Calculated properties

Chevrel-phase SrMo6Se8, substitutional Te on the Se site (3-fold site), 1 in 16
functional: HSE06 hybrid DFT
substitution energy: 1.03 eV

Eu2Ca4Sn3Pb5 (space group C2)
functional: r2SCAN meta-GGA
magnetic moment per atom: 1.00 Bohr magnetons per atom

Pb2CdSnTe4 (space group P4mm)
functional: DFT-LDA
remark: doubtful: it includes the strain energy of another functional's geometry
formation energy: -0.27 eV atom⁻¹

AuCu2SbS4 (space group Fmm2)
functional: DFT (PBEsol)
volume: 20.3 Å³ per atom